{"compound": "amorphous Al–Hf–O (25 at.% Al, 12.5 at.% Hf and 62.5 at.% O)", "system": "N interstitial", "method": "hybrid DFT (HSE06)", "remark": "this method missed its lab check; a learned potential made the glass", "spread (1σ) across sites of the vertical defect level above E_v for charge -2 to -1 [eV]": 0.36}
{"compound": "baddeleyite TiO2", "system": "Ta at the Ti position, in the growth that favours it most", "method": "r2SCAN with HSE06 band edges", "remark": "further charges may be stable", "charge-state +1 formation energy (E_F at the VB maximum) [eV]": -3.06}
{"compound": "MnPd5Au6", "space_group": "Cmmm", "method": "r2SCAN + spin-orbit coupling", "orbital magnetic moment of manganese with spins along the a axis [μ_B]": 0.014, "μ_orb of Mn (spins ∥ b) [μ_B]": 0.014}
{"compound": "Mg2Pt2ZnSi", "space_group": "Ibam, #72", "method": "DFT (r2SCAN)", "zz component of the Pt electric-field-gradient tensor in its principal axis system [×10²¹ V/m²]": -13.2, "platinum electric field gradient (EFG) asymmetry parameter": 0.11}
{"compound": "Sc3Pd2Au2", "space_group": "C2/m, #12", "system": "Au-197 Moessbauer spectrometry", "method": "DFT (r2SCAN)", "ΔE_Q(Au) [mm/s]": -1.11, "zz component of the Au electric-field-gradient tensor in its principal axis system [×10²¹ V/m²]": -9.67, "gold electric field gradient (EFG) asymmetry parameter": 0.70}
{"compound": "MnNiSi", "space_group": "P-62m", "method": "r2SCAN + spin-orbit coupling", "manganese orbital moment m_orb for S ∥ c [μ_B]": 0.017, "orbital magnetic moment of manganese with spins along the a axis [μ_B]": 0.013}
{"compound": "Rb2NaMgF6", "space_group": "Fm-3m, #225", "method": "hybrid DFT (HSE06)", "max. abs. magnetic moment per F atom (within atomic spheres) [μ_B]": 0.17}
{"compound": "Co0.75Zn0.25TiO3", "space_group": "R-3, #148", "system": "substitutionally disordered alloy", "method": "r2SCAN+U", "heat of mixing [meV atom⁻¹]": 0.6, "interaction parameter Ω [eV per shared site]": 0.016, "net magnetic spin moment μ_spin [μB/atom]": 0.00}
{"compound": "Nb2C", "space_group": "P-3m1, #164", "method": "DFT (r2SCAN)", "position of the lowest plasmon resonance [eV]": 18.94, "spectral extent of optical hyperbolicity [eV]": 0.00}
{"compound": "NiPdPtAl", "space_group": "I-4m2, #119", "method": "DFT (r2SCAN)", "zz component of the Ni electric-field-gradient tensor in its principal axis system [×10²¹ V/m²]": -3.86, "nickel electric field gradient (EFG) asymmetry parameter": 0.02, "magnitude of e²qQ/h at the Ni site [MHz]": 15.1, "Ni NQR frequency ν_NQR (highest line) [MHz]": 7.57, "palladium electric field gradient (EFG) asymmetry parameter": 0.37}
{"compound": "MoFeNiRh", "space_group": "I-4m2", "method": "r2SCAN + spin-orbit coupling", "MAE per unit volume [MJ/m³]": 0.76, "E_MCA [meV per magnetic atom]": 0.25, "anisotropy field B_a [T]": 3.2, "κ (magnetic hardness)": 1.63, "theoretical limit of the magnetic energy product (BH)_max [kJ/m³]": 72}
{"compound": "Ni2RuCu", "space_group": "P4/mmm, #123", "method": "DFT (r2SCAN)", "Curie point temperature [K]": 100, "asymptotic Curie temperature [K]": 125}